amorphous SiO2 with 1.4 free OH per nm², etch step (*O)3Si(OH) + HF(g) + H2O(g) → (*O)2SiF(OH) + *OH + H2O(g) (HF breaking the Si-O back bond, with H2O as the proton's relay), at the Si that starts bonded to O at 1.62, O at 1.63, O at 1.65 and O at 1.66 Å, whose 1.66 Å bond breaks, 1.45 nm² cell / transition-state theory on HSE06-D3(BJ)//r2SCAN+rVV10 with a ωB97M-V cluster correction (remark: r2SCAN+rVV10 missed its lab check on barriers; one patch of a glass that a learned potential made; one site of one small amorphous model; the surface is metastable, as it has a lower form) / log10 of the rate constant in s⁻¹ for reaction from the adsorbed state at 25 °C: 0.9 / log10 of the rate constant in s⁻¹ for reaction from the adsorbed state at 250 °C: 5.6 / log10 of the rate constant in s⁻¹ for reaction from the adsorbed state at 600 °C: 8.0